Formula	Space group	Theory	Average net Bader charge per Sr atom [e]	Average net Bader charge per Sc atom [e]	Average net Bader charge per Bi atom [e]	Average net Bader charge per S atom [e]
Bi₂SSc₂Sr₂	I4/mmm, no. 139	r²SCAN+rVV10	1.37	1.44	-1.93	-1.76